monoclinic (P21/c) ZrO2 with In on 6.25% of the cation sites and compensating vacancies on 1.56% of the O sites, clamped to the polar phase's (001) plane at -2% biaxial strain, in its own lowest orientation, one quasi-random Zr30In2O63 cell by r2SCAN+rVV10 => mean BEC of In 3.55 e, mean BEC of Zr 5.28 e, mean BEC of O -2.63 e